DFT results

PBEsol gives Pd$_{2}$CdIn$_{2}$ in P-3m1 (wavelength: 633, thickness: 10) a minimum ħω_p over polarizations of 6.30 eV, an optical reflectance for 633 nm light of 60 %, a Q$_{LSP}$ (−ε′/ε″) at 633 nm of 0.34, a CIELAB L* of 79, a CIE a* of 4 and a colour coordinate b* of 2.
r²SCAN predicts that Ba$_{3}$Co(CN)$_{3}$ in P6$_{3}$/m has a wave-like tunneling fraction of the lattice thermal conductivity at room temperature from the Boltzmann transport equation with r2SCAN of 6 %, a lattice thermal conductivity anisotropy κ$_{max}$/κ$_{min}$ at room temperature (r2SCAN) of 2.0, a smallest principal value of the lattice thermal conductivity tensor at room temperature calculated with the r²SCAN functional of 2.12 W/m·K, a mean relative phonon linewidth at room temperature (r2SCAN) of 2.9 %, a largest principal value of the r2SCAN BTE lattice thermal conductivity tensor at room temperature of 4.19 W/m·K and a Λ$_{50}$ at room temperature (phonon BTE, r2SCAN) of 45.3 nm.
an independent-particle absorption spectrum (r²SCAN, shifted to HSE06's gap) gives Rb$_{4}$ZnO$_{3}$ in P6$_{3}$/mmc (gap: HSE06, wavelength: 589, thickness: 500) a theoretical offset of the absorption edge above E$_{g}$ of 0.01 eV, a real refractive index (589 nm) of 1.76 and a Δn at 589 nm of 0.027.
r²SCAN with the coupling to phonons predicts that Sr$_{4}$NiPdCu$_{2}$ in P-6m2 has a r2SCAN Sommerfeld coefficient of 15.20 mJ/(mol K²).
PBEsol, Reuss's bound at 300 K predicts that LaIrSi$_{3}$ in I4mm has a bulk modulus in the Reuss approximation at room temperature calculated with the PBEsol functional of 129.2 GPa.
r²SCAN predicts that BiAlO$_{3}$ in Cm has a magnetization M of 0.0 μB per atom.
PBEsol gives Pd$_{2}$Zn in I4/mmm a density of 11.03 g cm⁻³ and a DOS at E$_{F}$ of 0.32 per eV per atom.
r²SCAN gives CaRhH$_{2}$ in P4/mmm a room-temperature resistivity of 4 micro-ohm cm.
r²SCAN+rVV10 gives Ba$_{2}$AlH$_{7}$ in C2/c a magnetization M of 0.0 μB per atom.
r²SCAN gives Rb$_{2}$W$_{4}$O$_{13}$ in P2$_{1}$/c a magnetization M of 0.0 μB per atom.
r²SCAN predicts that MgBr2O4 in P21/c has a low-frequency dielectric constant of 6.
PBE predicts that trigonal Li₃AuN₄ in P3̄m1 has a magnetization M of 0.0 μB per atom.
r²SCAN, averaged at 300 K gives Ag3CuS2 in Pmmn an average effective mass of holes of 0.569 mₑ.
r²SCAN predicts that BiCuW$_{2}$O$_{8}$ in P-1 has a m$_{e}$* of 1.45 mₑ.
vdW-DF-cx gives Tm$_{2}$PtO$_{2}$Se$_{2}$Cl$_{2}$ in P-3m1 a formation energy from the elements of -2.3 eV atom⁻¹.
HSE06 predicts that CsBiS$_{2}$ in R-3m has a theoretical lowest direct bandgap of 2.37 eV and a bandgap calculated with spin–orbit coupling (SOC) of 1.41 eV. Experimentally, CsBiS2 (β, CsSbS2 type, P21/c) has a band gap of 1.43 eV. Experimentally, CsBiS2 (γ) has a band gap of 1.1 eV.